When YMg$_2$Al intermetallic (P4/mmm) is calculated with DFT-r2SCAN, the Drude plasma energy ħΩ_p is 4.83 eV, the v$_F$,rms is 6.41 ×10⁵ m/s, the ρ·λ is 14.4 ×10⁻¹⁶ Ω m², the smallest principal plasma frequency is 4.18 eV, the largest principal value of ω$_p$ is 5.13 eV and the resistivity scaling figure of merit ρλ for the best axis is 12.9 ×10⁻¹⁶ Ω m².

We ran DFT-r2SCAN on BaNi2As4 (Immm) and found that its Drude plasma energy ħΩ_p is 2.94 eV, its v$_F$,rms is 5.10 ×10⁵ m/s, its ρ·λ is 30.1 ×10⁻¹⁶ Ω m², its smallest principal plasma frequency is 2.38 eV, its largest principal value of ω$_p$ is 3.66 eV and its resistivity scaling figure of merit ρλ for the best axis is 19.7 ×10⁻¹⁶ Ω m².

When SmPdZn intermetallic (P$\bar{6}$2m) is calculated with DFT-r2SCAN, the Drude plasma energy ħΩ_p is 3.73 eV, the v$_F$,rms is 4.00 ×10⁵ m/s, the ρ·λ is 15.5 ×10⁻¹⁶ Ω m², the smallest principal plasma frequency is 3.20 eV, the largest principal value of ω$_p$ is 4.60 eV and the resistivity scaling figure of merit ρλ for the best axis is 10.5 ×10⁻¹⁶ Ω m².

We ran DFT-r2SCAN on SrPd$_3$Ga$_5$ intermetallic (Cmcm) and found that its Drude plasma energy ħΩ_p is 4.34 eV, its v$_F$,rms is 6.36 ×10⁵ m/s, its ρ·λ is 17.9 ×10⁻¹⁶ Ω m², its smallest principal plasma frequency is 2.69 eV, its largest principal value of ω$_p$ is 5.35 eV and its resistivity scaling figure of merit ρλ for the best axis is 12.7 ×10⁻¹⁶ Ω m².